At the HSE level, HgCdTa2O7 (Imma) shows a formation enthalpy of -2.2 eV per atom.
At the r2SCAN+rVV10 level, CsCdSb (P4/nmm) shows a formation enthalpy of -0.5 eV per atom.
At the r²SCAN level, cubic V3CrC4 (No. 221) shows a formation enthalpy of -0.4 eV per atom.
According to r2SCAN+rVV10, hexagonal CsNi6In4Sb4 (No. 191) has a formation enthalpy of -0.3 eV per atom.
According to r2SCAN+rVV10, tetragonal Rb2K2OCl2 (No. 139) has a formation enthalpy of -1.8 eV per atom.
At the r²SCAN level, orthorhombic PrTiO3 (No. 62) shows a formation enthalpy of -3.4 eV per atom.
At the r²SCAN level, trigonal Cu3Sc2AlO6 (No. 164) shows a formation enthalpy of -2.4 eV per atom.
According to r²SCAN, cubic HgBe31Te32 (No. 215) has a formation enthalpy of -0.4 eV per atom.
At the r2SCAN+rVV10 level, CsAcTe2 (P63/mmc) shows a formation enthalpy of -1.8 eV per atom.
According to r²SCAN, orthorhombic Cd2NbSbO7 (No. 74) has a formation enthalpy of -1.9 eV per atom.
According to r²SCAN, Pr2Ni2Pb (Cmmm) has a formation enthalpy of -0.4 eV per atom.
At the HSE level, orthorhombic GeSeCl2 (No. 33) shows a formation enthalpy of -0.8 eV per atom.
According to r²SCAN, BaHf(BO3)2 (R-3c) has a formation enthalpy of -3.2 eV per atom.
At the r²SCAN level, Ba3TiIr2O9 (P63/mmc) shows a formation enthalpy of -2.4 eV per atom.
According to r²SCAN, orthorhombic Al2Si2O7 (No. 41) has a formation enthalpy of -3.1 eV per atom. In experiments on Al2Si2O7 (metakaolinite), the formation enthalpy is -792.7 kcal/mol, or -3.125 eV/atom (298 K).
At the r2SCAN+rVV10 level, Ga2GeTe2 (P3m1) shows a formation enthalpy of -0.3 eV per atom.
At the r²SCAN level, Ti2V4N5 (Cmmm) shows a formation enthalpy of -1.4 eV per atom.
At the r²SCAN level, tetragonal Zr6CuAu2 (No. 139) shows a formation enthalpy of -0.3 eV per atom.
According to r2SCAN+rVV10, orthorhombic La3RhC4 (No. 71) has a formation enthalpy of -0.3 eV per atom.
According to r²SCAN, hexagonal Hf2ZrB6 (No. 191) has a formation enthalpy of -1.1 eV per atom.
At the r²SCAN level, hexagonal LuPtP (No. 187) shows a formation enthalpy of -1.4 eV per atom.
At the r²SCAN level, rhombohedral Ta3Au2C2 (No. 166) shows a formation enthalpy of -0.5 eV per atom.
According to r2SCAN+U, orthorhombic KNaCu2O4 (No. 59) has a formation enthalpy of -1.1 eV per atom.
According to r²SCAN, Sc2HgB3 (P-3m1) has a formation enthalpy of -0.7 eV per atom.
According to r2SCAN+U, SrMn4(PO4)6 (C2) has a formation enthalpy of -2.3 eV per atom.
According to r²SCAN, cubic LiThCu4 (No. 216) has a formation enthalpy of -0.1 eV per atom.
At the r2SCAN+U level, tetragonal Li2MnTiO4 (No. 91) shows a formation enthalpy of -2.6 eV per atom.
According to r2SCAN+rVV10, GeTe (R-3m) has a formation enthalpy of -0.1 eV per atom. Measurements on GeTe (R3m) find a formation enthalpy of -7.8 kcal/mol (298 K).
At the optB86b-vdW level, trigonal Al7Ge13Si4Te8 (No. 156) shows a formation enthalpy of -0.1 eV per atom.
At the r²SCAN level, tetragonal Sr10Ca2Ga4Al10O32Te (No. 82) shows a formation enthalpy of -3.0 eV per atom.
At the r²SCAN level, hexagonal Y5AgBi3 (No. 193) shows a formation enthalpy of -0.8 eV per atom.
At the r²SCAN level, trigonal Mg7Ru2O9 (No. 162) shows a formation enthalpy of -2.3 eV per atom.